According to DFT (PBEsol), magnesium- and titanium-codoped wurtzite Al$_{0.67}$Sc$_{0.33}$N, with 2.08% and 2.08% of cation sites occupied, respectively (stress-free, one quasi-random Al30Sc16TiMgN48 cell) (remark: the same calculation in r2SCAN+rVV10 missed its lab check) has a k$_{t}$^2 of 26.6 %.
At the DFT (r2SCAN) level, a free-standing [110] nanowire (d = 0.8 nm) of TaAs [I4$_{1}$md, No. 109] (14 atoms per repeat, as Ta7As7, 300 K, current along the wire) (remark: not checked against measurements; partly reconstructed from the ideal cut; gapped, so only thermal carriers conduct and the value is very unsure) shows a Sharvin conductance of 0.664 G₀, a Sharvin conductance per unit cross section G$_{Sh}$/A of 0.103 ×10¹⁵ S/m², a ballistic G/A as a fraction of the bulk value of 2.35 and a relative conductivity σ/σ$_{bulk}$ (constant-τ approximation, same τ for both) of 1.72.
According to transition-state theory on rev-vdW-DF2//r2SCAN+rVV10, tetrakis(dimethylamido)hafnium adsorbed on a full inhibitor layer of hexanethiol (bound by HexSH → C6H13S* + ½ H2; 6.1 per nm²), less one molecule per cell, on bare (111) face of copper (1.48 nm² cell, gas at 10 Pa) (remark: not checked against measurements; with estimated vibrations) has a log₁₀ of the equilibrium fractional surface coverage of the undissociated molecule at 250 °C, reactions excluded of -11.1.
According to DFT-LDA, layered hexagonal AlN alloyed with Lu (8.33% of the cation sublattice), flat layers imposed (clamped to the wurtzite phase's (0001) plane at -2% biaxial strain, one quasi-random Al44Lu4N48 cell) (remark: not checked against measurements) has a total energy difference with respect to the wurtzite-phase film of 540.4 meV per formula unit.